Ba5SrS5O (space group Cm) | HSE | volume: 30.4 Å³/atom
Mo3PbO8 (molybdenum lead oxide) (space group Immm, #71) | GGA-PBEsol (remark: doubtful) | volume: 12.3 Å³/atom
ordered Cs0.5K0.5NaTe0.5Se0.5 (space group Pm, #6) | HSE | volume: 34.9 Å³/atom
Ru3Co5 intermetallic (space group Pmm2, #25) | r²SCAN | volume: 11.9 Å³/atom
HfPtCd (space group P21/m) | GGA-PBEsol | volume: 18.2 Å³/atom
Ba5Sr3Ca2Zn2 (space group Imm2) | DFT-LDA | volume: 39.4 Å³/atom
ScBiSe3 (scandium bismuth selenide) (space group Cm, #8) | SevenNet-0+D3(BJ) (machine-learned potential) | volume: 25.8 Å³/atom
ZrNbFe2P2 (space group Pmn21) | MACE-MPA-0 (machine-learned potential) | volume: 13.4 Å³/atom
MoZr3O8 (molybdenum zirconium oxide) (space group C222, #21) | SevenNet-l3i5 (machine-learned potential) | volume: 14.6 Å³/atom
ordered HfTa0.75Nb0.25N (space group I4mm, #107) | MACE-MPA-0 (machine-learned potential) | volume: 13.9 Å³/atom
CdZn4Se2Te3 (space group R3m) | GGA-PBEsol | volume: 26.8 Å³/atom
Ni3Sb2As2 (space group P21/c) | r²SCAN | volume: 17.1 Å³/atom